Calculated properties

With DFT (r2SCAN), we obtain for lanthanum dititanate pyrochlore (+2% (001) biaxial strain) a hole conductivity effective mass (directional harmonic mean) of 0.671 m₀, an energy difference ΔE with respect to the unstrained lattice of 9.614 meV/atom and a mean biaxial stress (tension positive) of 6.080 GPa.
Calculations on Sn2CdO3 (C2/m, no. 12) (+1.2% axial strain in the [010] direction) with DFT (r2SCAN) yield a hole conductivity effective mass (directional harmonic mean) of 1.429 m₀, an energy difference ΔE with respect to the unstrained lattice of 1.199 meV/atom and a σ (uniaxial, tension positive) of 1.807 GPa.
With GFN1-xTB (tight binding), we obtain for a sheet of W2S3Se a hole conductivity effective mass (directional harmonic mean) of 0.711 m₀.
Calculations on Al2ScLaO6 (R32, no. 155) with PW91 yield a hole conductivity effective mass (directional harmonic mean) of 1.008 m₀.
Calculations on AlGa2As3 (Imm2, no. 44) (+2% (001) biaxial strain) with DFT (PBEsol) yield a hole conductivity effective mass (directional harmonic mean) of 0.103 m₀, an energy difference ΔE with respect to the unstrained lattice of 5.900 meV/atom and a mean biaxial stress (tension positive) of 2.087 GPa.
With DFT (PBEsol), we obtain for NaAsF6 (sodium hexafluoroarsenate) (Fm-3m, no. 225) (remark: doubtful) a hole conductivity effective mass (directional harmonic mean) of 5.846 m₀.
With PBE+D3, we obtain for a nanosheet of SiPH6F a hole conductivity effective mass (directional harmonic mean) of 3.462 m₀.
Calculations on GeSi4C5 (Imm2) (on the lattice of SnSi4C5) with GFN1-xTB (tight binding) (remark: doubtful) yield a hole conductivity effective mass (directional harmonic mean) of 0.704 m₀.